Calculated properties

Crystal, Symmetry, Theory, Result
Sr3NbN3, P63/m, r2SCAN, mean Bader basin volume (Sr) 20.1 Å³; mean Bader basin volume (Nb) 22.1 Å³; mean Bader basin volume (N) 21.9 Å³
Ag2Cr2TiSe6, P-31m, HSE06, calculated least direct gap 1.16 eV